crystal	symmetry	system	functional	ruthenium isomer shift referenced to metallic ruthenium [mm/s]	Ru quadrupole interaction eQV_zz [mm/s]	principal EFG component Vzz at the Ru site [×10²¹ V/m²]	quadrupole asymmetry parameter for ruthenium
Lu3Ru2Pd	No. 123	99Ru Mössbauer spectrum	r2SCAN	-0.21	0.17	2.22	0.00
Y6RuSn2	No. 189	99Ru Mössbauer spectrum	r2SCAN	0.14	0.52	6.68	0.00